MgZr3C2 [P6_3/mmc], neutral antisite Mg on the Zr sublattice (MgZr) (6-fold site), 36-atom supercell, referenced to the pure elements
functional: hybrid DFT (HSE06)
remark: doubtful: it includes the strain energy of another functional's geometry
E_form: 3.7 eV